DFT results

Formula & Space group & Method & Remark & Result \\
\hline
AgCuIn2Se4 & I-42m & r²SCAN & - & average volume per atom 26.2 Å³ per atom \\
TiSiN2O & Cc & GGA-PBEsol & without LO-TO splitting & ω$_{max}$(Γ) 949 cm⁻¹ \\